Relaxed structures from a DFT study of cyclo[CCCCHCH] adsorbed on Si/Ti-terminated Ti5Si3(0001)

They can include metastable forms and reference structures, such as a clean host or a free molecule. Learned potentials proposed many of the starting structures, and made any amorphous part.

A slab (C5H2Si36Ti54, net moment 1.8 μB), relaxed in rev-vdW-DF2 with the first 48 atoms held:
97
Lattice="12.894 0 0 -6.447 11.1665 0 0 0 25" pbc="T T F"
Si 6.447 0.807 6
Si 2.525 1.458 6
Si 10.369 1.458 6
Ti 0 1.858 6
Ti 4.838 2.793 6
Ti 8.056 2.793 6
Si 0 4.529 6
Si 3.922 5.18 6
Si 8.972 5.18 6
Ti 6.447 5.58 6
Ti -1.609 6.515 6
Ti 1.609 6.515 6
Si 6.447 8.251 6
Si -2.525 8.902 6
Si 2.525 8.902 6
Ti 0 9.303 6
Ti -4.838 10.237 6
Ti 4.838 10.237 6
Ti 4.298 0 7.276
Ti 8.596 0 7.276
Ti -2.149 3.722 7.276
Ti 2.149 3.722 7.276
Ti -4.298 7.444 7.276
Ti 4.298 7.444 7.276
Ti 1.609 0.929 8.552
Ti 11.285 0.929 8.552
Ti 6.447 1.864 8.552
Si 3.922 2.264 8.552
Si 8.972 2.264 8.552
Si 0 2.915 8.552
Ti 4.838 4.651 8.552
Ti 8.056 4.651 8.552
Ti 0 5.586 8.552
Si -2.525 5.987 8.552
Si 2.525 5.987 8.552
Si 6.447 6.637 8.552
Ti -1.609 8.373 8.552
Ti 1.609 8.373 8.552
Ti 6.447 9.308 8.552
Si -3.922 9.709 8.552
Si 3.922 9.709 8.552
Si 0 10.36 8.552
Ti 4.298 0 9.829
Ti 8.596 0 9.829
Ti -2.149 3.722 9.829
Ti 2.149 3.722 9.829
Ti -4.298 7.444 9.829
Ti 4.298 7.444 9.829
Ti 0 1.832 11.018
Si 6.447 0.779 11.073
Si 2.558 1.48 11.11
Si 10.334 1.481 11.111
Ti 4.869 2.808 11.079
Ti 8.024 2.809 11.077
Si 0 4.473 11.134
Si 3.904 5.193 11.071
Si 8.989 5.193 11.07
Ti 6.446 5.541 11.074
Ti -1.58 6.515 11.087
Ti 1.58 6.515 11.086
Si 6.447 8.204 11.092
Si -2.553 8.911 11.1
Si 2.553 8.911 11.099
Ti 0 9.27 11.092
Ti -4.862 10.251 11.081
Ti 4.862 10.252 11.083
Ti 2.21 3.748 12.533
Ti 10.684 3.752 12.533
Ti 4.29 7.412 12.538
Ti 8.605 7.41 12.538
Ti -2.107 11.163 12.518
Ti 2.107 11.16 12.519
Ti 1.507 0.898 13.492
Ti 11.386 0.899 13.493
Ti 6.447 1.828 13.462
Si 0 3 13.491
Ti 4.809 4.629 13.459
Ti 8.082 4.627 13.458
Ti 0 5.636 13.475
Ti -1.602 8.362 13.457
Ti 1.601 8.361 13.457
Ti 6.447 9.139 13.584
Si -3.888 9.726 13.65
Si 3.948 2.256 13.67
Si 8.947 2.255 13.665
Si -2.49 6.009 13.724
Si 2.49 6.008 13.72
Si 6.447 6.531 13.673
Si 3.888 9.726 13.652
Si 0 10.303 13.718
C 6.447 11.106 14.552
C -5.255 10.398 14.99
C 5.255 10.397 14.991
C 5.742 9.35 15.862
C 7.153 9.35 15.862
H 5.115 8.609 16.358
H 7.782 8.61 16.357

A slab (C5H2Si36Ti54, net moment 1 μB), relaxed in rev-vdW-DF2 with the first 48 atoms held:
97
Lattice="12.894 0 0 -6.447 11.1665 0 0 0 25" pbc="T T F"
Si 6.447 0.807 6
Si 2.525 1.458 6
Si 10.369 1.458 6
Ti 0 1.858 6
Ti 4.838 2.793 6
Ti 8.056 2.793 6
Si 0 4.529 6
Si 3.922 5.18 6
Si 8.972 5.18 6
Ti 6.447 5.58 6
Ti -1.609 6.515 6
Ti 1.609 6.515 6
Si 6.447 8.251 6
Si -2.525 8.902 6
Si 2.525 8.902 6
Ti 0 9.303 6
Ti -4.838 10.237 6
Ti 4.838 10.237 6
Ti 4.298 0 7.276
Ti 8.596 0 7.276
Ti -2.149 3.722 7.276
Ti 2.149 3.722 7.276
Ti -4.298 7.444 7.276
Ti 4.298 7.444 7.276
Ti 1.609 0.929 8.552
Ti 11.285 0.929 8.552
Ti 6.447 1.864 8.552
Si 3.922 2.264 8.552
Si 8.972 2.264 8.552
Si 0 2.915 8.552
Ti 4.838 4.651 8.552
Ti 8.056 4.651 8.552
Ti 0 5.586 8.552
Si -2.525 5.987 8.552
Si 2.525 5.987 8.552
Si 6.447 6.637 8.552
Ti -1.609 8.373 8.552
Ti 1.609 8.373 8.552
Ti 6.447 9.308 8.552
Si -3.922 9.709 8.552
Si 3.922 9.709 8.552
Si 0 10.36 8.552
Ti 4.298 0 9.829
Ti 8.596 0 9.829
Ti -2.149 3.722 9.829
Ti 2.149 3.722 9.829
Ti -4.298 7.444 9.829
Ti 4.298 7.444 9.829
Ti -1.592 6.523 11.018
Ti 0.005 9.23 11.036
Si 6.454 0.723 11.148
Si 2.564 1.488 11.108
Si 10.366 1.465 11.051
Ti 0.016 1.825 11.063
Ti 4.891 2.78 11.064
Ti 8.024 2.802 11.103
Si 0.011 4.486 11.11
Si 3.927 5.181 11.063
Si 9.019 5.203 11.142
Ti 6.474 5.556 11.063
Ti 1.597 6.53 11.134
Si 6.447 8.23 11.078
Si -2.552 8.911 11.104
Ti -4.862 10.263 11.094
Ti 4.877 10.254 11.064
Si 2.568 8.925 11.156
Ti 8.687 0.065 12.526
Ti 10.728 3.627 12.531
Ti 2.198 3.799 12.547
Ti 4.321 7.409 12.503
Ti 8.546 7.491 12.534
Ti -2.19 11.142 12.543
Ti 11.329 0.931 13.446
Ti 4.926 4.579 13.401
Ti 1.629 0.946 13.478
Ti 6.444 1.875 13.491
Ti 8.017 4.626 13.489
Ti -0.055 5.696 13.465
Si -2.626 5.928 13.479
Ti -1.563 8.301 13.501
Ti 6.456 9.271 13.477
Si 0.043 10.429 13.454
Si 0.027 2.923 13.629
Si 3.974 9.714 13.634
Si 3.939 2.262 13.656
Si 6.436 6.587 13.697
Ti 1.638 8.37 13.674
Si -3.956 9.725 13.72
Si 8.93 2.286 13.774
Si 2.698 5.967 13.949
C 0.972 6.551 14.919
C -0.056 7.593 14.919
C 2.208 6.948 15.506
C 0.593 8.605 15.753
C 1.956 8.258 16.028
H 0.11 9.51 16.121
H 2.66 8.9 16.557
